Simulation summary

| formula | symmetry | system | functional | result |
|---|---|---|---|---|
| orthorhombic La$_2$TiO$_5$ | - | partner: Pd(001), face: (0 0 1) | r²SCAN | work of adhesion W$_{ad}$ on Pd(001) (r2SCAN) 0.99 J m-2 |
| La3AsO6 | Cmc21 | - | r²SCAN | work of adhesion W$_{ad}$ on Pd(001) (r2SCAN) 0.76 J m-2; r2SCAN interface energy with Pd(001) 1.77 J m-2; W$_{ad}$/W$_{coh}$ with Pd(001) (r2SCAN) 0.22 |
| La$_3$BiO$_6$ | R-3, rhombohedral | - | r²SCAN | work of adhesion W$_{ad}$ on Pd(001) (r2SCAN) 0.83 J m-2; r2SCAN interface energy with Pd(001) 1.65 J m-2; W$_{ad}$/W$_{coh}$ with Pd(001) (r2SCAN) 0.24 |
| double perovskite Sr$_2$CaMoO$_6$ | - | - | r²SCAN | work of adhesion W$_{ad}$ on Pd(001) (r2SCAN) 1.05 J m-2; W$_{ad}$/W$_{coh}$ with Pd(001) (r2SCAN) 0.30 |